InGaZnO₄ in the amorphous phase, O atom (bonded to 2 Ga and 1 Zn; 2.86 Å from the defect) at an O vacancy holding one H (charge +1; as H on metal; the missing O was bonded to 1 In, 1 Ga and 1 Zn; nearest metals Ga at 1.8 Å, Zn at 2.1 Å, In at 2.4 Å, Zn at 3.0 Å and Ga at 3.5 Å)
functional: HSE06 on r²SCAN geometries
remark: such values missed their lab check; a learned potential made the glass; includes a lasting rearrangement of the glass
electric quadrupole coupling constant C_Q of the O-17 nucleus: 4.91 MHz